Computed values

crystal & symmetry & case & theory & remark & result \\
\hline
SiO₂ (amorphous, 4.1 surface OH per nm²) & - & W atom (in C8H18N2W; bonded to 2 N, and to 2 O of the surface) of the adsorbed product of the step O-H* + O-W(NtBu)2(NMe2)* → (O)2W(NtBu)2* + HNMe2 (earlier: W(NtBu)2(NMe2)2 binds at O-H and loses NMe2 as HNMe2), at a coverage of 0.69/nm² & PBEsol ΔSCF on r2SCAN+rVV10 geometries & its lab check passed, but had no case like this; one small patch, and a learned potential made the glass; the surface is metastable, as it has a lower form; its calibration, in a metal, may not carry over; the product may have lower forms; less sure for a transition metal in a compound & W 4f7/2 binding energy (referenced to the vacuum level of the adsorbate-free surface, calibrated to one measured line) 39.25 eV \\
GaAs & No. 216 & Cu_Ga substitutional defect at a 90° Shockley partial with As core, Burgers vector 1/6⟨112⟩, line along ⟨110⟩, glide plane (111), core structure: glide set, with the double-period reconstruction, one defect per 16.0 Å of line & HSE06 on r2SCAN geometries & the same calculation in r2SCAN missed its lab check in Si; includes the potential of a charged line, which depends on the cell & defect–dislocation binding energy at E_F = E_V + 0.25 eV, positive for attraction 0.94 eV; defect–dislocation binding energy at E_F = E_V + 1.11 eV, positive for attraction 1.18 eV \\
ionization of [Ni(NH₃)(H₂O)₅]²⁺ in water to H⁺ and the conjugate base [Ni(NH₃)(OH)(H₂O)₄]⁺ & - & - & r2SCAN-D4/SMD//B3LYP-D4 with no outer waters and a literature proton hydration energy & the same calculation in ωB97M-V/SMD missed its lab check; the method's mean absolute error on like measurements is 4.0 log units & ionisation constant pKa at 25 °C 11.9 \\
breaking of the B-O bond of [BF₂(OH)-OH]⁻ with HF as the aqueous etchant & - & 3 additional explicit water molecules, 1 M etchant, dissociative pathway & ωB97M-V/SMD//B3LYP-D4 & this method missed its lab check; no saddle was found, so a constrained structure stands in for it & Gibbs energy of the first transition state relative to the separated reactants (B-O breaks, 25 °C) 54.3 kJ/mol; G(TS2) − ΣG(isolated reactants) for the B–F bond-forming step at 25 °C 62.0 kJ mol⁻¹ \\
rutile SnO₂ & - & Mg on the Sn site & G0W0@r2SCAN + r2SCAN relaxation energies & the host's gap may be too narrow; the carriers probably lie mostly on the host's atoms; not converged with the cell's size; not checked against measurements & (-/2-) defect level above the top of the valence band 1.14 eV \\
amorphous In-Ga-Zn oxide (In:Ga:Zn = 4:2:3) & - & H atom (of a hydroxyl; nearest O at 1.017 and 1.51 Å; its O has Zn at 1.94 Å (which has 5 O), In at 2.11 Å (5 O)) at interstitial H (charge +1; as a hydroxyl; nearest metals Zn at 2.3 Å, In at 2.4 Å, Ga at 2.5 Å, Zn at 2.7 Å and In at 3.0 Å) & r2SCAN meta-GGA & such values missed their lab check, which had only other elements; a learned potential made the glass; includes a lasting rearrangement of the glass & nuclear quadrupole coupling constant C_Q of ²H 0.152 MHz; EFG asymmetry parameter η 0.15 \\
the gas-phase reaction Si(CH3)2(N(CH3)2)2 + Si(NH2)(OSiH3)3 → Si(CH3)2(N(CH3)2)(NHSi(OSiH3)3) + HN(CH3)2 & - & second reactant: a molecular model of an amino group on oxide; surface modeled: silicon oxynitride & transition-state theory with Eckart tunneling on ωB97M-V//ωB97X-D3(BJ) & not checked against measurements & common logarithm of the high-pressure limiting rate coefficient in cm³ molecule⁻¹ s⁻¹ at 100 °C -32.9; common logarithm of the high-pressure limiting rate coefficient in cm³ molecule⁻¹ s⁻¹ at 200 °C -29.8; common logarithm of the high-pressure limiting rate coefficient in cm³ molecule⁻¹ s⁻¹ at 300 °C -27.8; common logarithm of the high-pressure limiting rate coefficient in cm³ molecule⁻¹ s⁻¹ at 400 °C -26.3 \\
single Al interstitial in borosilicate glass containing four B per 15 Si atoms & - & charge state q = +1, electron chemical potential at midgap, average over the cells' most stable sites & PBEsol on r2SCAN geometries & not checked against measurements; the glass is a bond-switching model & E_sol vs. bulk Al 1.37 eV; solution energy relative to an isolated Al atom -2.44 eV \\
OH-terminated m-ZrO₂(1̄11) (4.5 bridging OH nm⁻²) & - & O atom (in C6H18N3O3Zr; bonded to 2 O) of the adsorbed product of the step O-Zr(NMe2)3* + O3 → O-Zr(NMe2)2(NMeCH2-OOOH)* (earlier: Zr(NMe2)4 binds at O-H and loses NMe2 as HNMe2), at a coverage of 0.75/nm² & r2SCAN ΔSCF on r2SCAN+rVV10 geometries & its lab check passed, but had no case like this; the product may have lower forms & initial-state part of BE(O 1s) − BE(substrate O 1s) 4.44 eV \\
tetragonal SrTiO₃ & No. 140 & Cu on the Ti site, charge -2, spin 1/2, about C1 symmetry, nucleus: O with 1 Ti at 1.82 Å, 1 Cu at 2.06 Å and 4 Sr at 2.56 to 2.91 Å, 2.06 Å from the atom with the most spin & r2SCAN on HSE06 geometries & some of the distortion may be the host's own; in a test radical the isotropic part was over 25% off the all-electron value & isotropic hyperfine parameter a for ¹⁷O -22.2 MHz; uniaxial hyperfine constant b of the oxygen-17 nucleus (A∥ = a + 2b) -6.27 MHz \\
abstraction reaction ZnCl₂ + H → ZnCl + HCl in the gas phase & - & - & ωB97X-D3(BJ) & - & d(Zn-Cl) for the reacting bond of reactant 1 2.08 Å; Zn-Cl Mayer BO (reacting bond, reactant 1) 1.10; first reactant's Hirshfeld charge on zinc 0.56 e \\
[NiI(H₂O)₅]+ in aqueous media & - & triplet state, octahedral geometry & ωB97M-V/SMD//B3LYP-D4 with no outer waters & - & Wiberg bond order of the Ni–I bond 0.30; smallest Ni–O(water) Wiberg bond index (WBI) 0.14; largest Wiberg index between nickel and any aqua ligand 0.16 \\
freestanding (001)-oriented tetragonal HfO₂ (P42/nmc) thin film with a thickness of 6 cation layers & - & hkl in the 3.6 × 3.6 × 5.2 Å cell setting, 1 HF/25 Å² adsorbed on each face & LDA on r2SCAN+rVV10 geometries & not checked against measurements & bulk energy difference ΔE, parent phase minus monoclinic (P21/c) phase 114.6 meV per cation \\
W at the Σ3 (112)[11̄0] symmetric tilt grain boundary of bcc Mo & - & solute coverage of one atom per 0.73 nm² & DFT (PBEsol) & only its sign in r2SCAN was checked against measurements & free-surface minus interface segregation energy per solute atom (Rice-Wang, negative = embrittling), with the solute at its as-cleaved surface site 0.30 eV \\
protolytic equilibrium [Si(OH)₄] ⇌ [SiO(OH)₃]⁻ + H⁺ in aqueous medium & - & - & ωB97M-V/C-PCM//B3LYP-D4 with no outer waters and a literature proton hydration energy & the same calculation in ωB97M-V/SMD missed its lab check & ionisation constant pKa at 25 °C 15.5 \\
intermediate in the aqueous oxidation of the Si-Ge bond of SiH(GeH3)2-GeH3 (a cluster model of SiGe) by HO2⁻ & - & 3 further explicit waters, etchant at 1 mol/L, multistep oxidation; at this point: adduct & ωB97M-V/SMD//B3LYP-D4 & - & Wiberg bond order between the central Si and the leaving Ge 0.91; IAO-derived charge of the silicon center 0.49 e; charge of the departing Ge atom in the intrinsic atomic orbital basis 0.17 e; WBI(Si–O, new bond) 0.41 \\